First-principles data

Crystal & Functional & Remark & Result \\
\hline
hexagonal AuSn (10$\bar{1}$1)/cubic spinel ZnAl$_{2}$S$_{4}$ (110) interface & r2SCAN+rVV10 & this method failed a lab check: work of separation & interface separation energy 0.67 J/m^2 \\
P4/nmm ZrSiS(001) on Pm-3m Sc3InN(100) & r2SCAN+rVV10 & - & interface separation energy 1.60 J/m^2; minimum distance across the interface d$_{min}$ 2.49 Å; work function of the film minus that of the substrate 1.43 eV \\
hexagonal TiB$_{2}$ (10$\bar{1}$2)/tetragonal K$_{2}$HgO$_{2}$ (001) interface & r2SCAN+rVV10 & this method failed a lab check: work of separation & interface separation energy 2.63 J/m^2 \\
CuAu(101) on TaN-ended TaN(0001) (ε-TaN structure) & r2SCAN+rVV10 & - & work of interfacial separation per unit area 1.93 J/m^2; work of adhesion (limited to the metal's work of cohesion) 1.93 J/m^2; wetting angle 68 deg; film–substrate separation 2.18 Å \\